Simulation summary

DFT-HSE06 run on LuAc2GaO6 (space group Fm-3m) finished: calculated band gap = 4.72 eV
DFT-HSE06 run on Be1 Br1 Cl1 (space group Pmm2, orthorhombic) finished: calculated band gap = 5.09 eV
DD-r2SCANH with spin-orbit coupling run on rubidium lithium hafnium selenide Rb2Li2HfSe4 (space group C2/m, monoclinic) finished: calculated band gap = 2.42 eV
DFT-HSE06 run on ThH2Br2 (space group R-3m) finished: calculated band gap = 3.60 eV
DFT-HSE06 run on lithium copper aluminum antimonide Li2CuAlSb2 (space group P-4m2, tetragonal) finished: calculated band gap = 0.82 eV
DFT-r2SCAN run on thorium aluminum phosphide Th4AlP3 (space group Pm-3m, cubic) finished: calculated band gap = 0.00 eV
DFT-HSE06 run on Mo1 Se4 Te2 W2 (space group Amm2, orthorhombic) finished: calculated band gap = 1.54 eV
DFT-HSE06 run on BaSb2O6 (space group P-31m) finished: calculated band gap = 4.93 eV